Calculated properties

| crystal | symmetry | case | theory | result |
|---|---|---|---|---|
| monoclinic Y2CeK3Se6 | C2/m, #12 | for T = 300 K | r2SCAN+rVV10 | median velocity of phonons carrying heat along the worst-conducting direction 0.94 km s⁻¹; median lifetime of heat-carrying phonons along the direction of lowest thermal conductivity 10 ps |
| trigonal MnSrTeO6 | P312, #149 | for T = 300 K | r2SCAN+U | median heat-carrier speed in the most thermally conductive direction 2.4 km s⁻¹; median lifetime of heat-carrying phonons along the direction of highest thermal conductivity 13 ps |
| rhombohedral Cr4SrSe8 | R-3m, #166 | for T = 300 K | r2SCAN+rVV10 | median velocity of phonons carrying heat along the worst-conducting direction 1.1 km s⁻¹; median lifetime of heat-carrying phonons along the direction of lowest thermal conductivity 26 ps |
| monoclinic Co3LaO6 | C2/m, #12 | for T = 600 K | r2SCAN+U | median velocity of phonons carrying heat along the worst-conducting direction 2.9 km s⁻¹; median lifetime of heat-carrying phonons along the direction of lowest thermal conductivity 9.6 ps |
| monoclinic CdBiO2Cl | P21/m, #11 | for T = 300 K | r2SCAN+rVV10 | median velocity of phonons carrying heat along the worst-conducting direction 1.2 km s⁻¹; median lifetime of heat-carrying phonons along the direction of lowest thermal conductivity 17 ps |
| rhombohedral InP2S6 | R3, #146 | for T = 300 K | r2SCAN+rVV10 | median heat-carrier speed in the most thermally conductive direction 1.9 km s⁻¹; median lifetime of heat-carrying phonons along the direction of highest thermal conductivity 15 ps |
| monoclinic SnCrKS4 | Pm, #6 | for T = 300 K | r2SCAN | median heat-carrier speed in the most thermally conductive direction 2.4 km s⁻¹; median lifetime of heat-carrying phonons along the direction of highest thermal conductivity 6.6 ps |
| orthorhombic FeMg2O4 | Cmmm, #65 | for T = 300 K | r2SCAN+U | median velocity of phonons carrying heat along the worst-conducting direction 3.5 km s⁻¹; median lifetime of heat-carrying phonons along the direction of lowest thermal conductivity 8.5 ps |
| hexagonal Ru2Ba5O9Br2 | P63/mmc, #194 | for T = 300 K | r2SCAN | median velocity of phonons carrying heat along the worst-conducting direction 1.3 km s⁻¹; median lifetime of heat-carrying phonons along the direction of lowest thermal conductivity 7.9 ps |
| trigonal Th2N2Se | P-3m1, #164 | for T = 300 K | r2SCAN | median velocity of phonons carrying heat along the worst-conducting direction 1.6 km s⁻¹; median lifetime of heat-carrying phonons along the direction of lowest thermal conductivity 32 ps |
| alphaII-vanadyl phosphate | - | for T = 300 K | r2SCAN+rVV10 | median velocity of phonons carrying heat along the worst-conducting direction 2.0 km s⁻¹; median lifetime of heat-carrying phonons along the direction of lowest thermal conductivity 9.4 ps |
| WMoSe3S | P3m1 | at 600 K | r2SCAN+rVV10 | median velocity of phonons carrying heat along the worst-conducting direction 1.4 km s⁻¹; median lifetime of heat-carrying phonons along the direction of lowest thermal conductivity 73 ps |